DFT results

crystal; functional; remark; C-N separation at the saddle point for the dissociating bond [Å]; magnitude of the TS imaginary frequency with the slab atoms held fixed [cm^-1]; Bader charge on the adsorbate in the transition state (net) [e]; zero-point energy correction to the forward activation energy [eV]
decomposition of chemisorbed or physisorbed CCHN to surface-bound CHC and N on Al/Ni-terminated NiAl(110); rev-vdW-DF2; -; 1.97; 435; -2.72; -0.10
decomposition of chemisorbed or physisorbed CH3N to surface-bound CH3 and N on Al/Ir-terminated IrAl(110); rev-vdW-DF2; -; 1.98; 601; -1.38; -0.12
CNH(ads) → NH(ads) + C(ads) on Si-terminated NiSi2(111); rev-vdW-DF2; the surface itself rearranges; 2.11; 301; -2.68; -0.04
CH3N(ads) → CH3(ads) + N(ads) on the Cu(111) surface; rev-vdW-DF2; -; 2.21; 280; -0.82; -0.10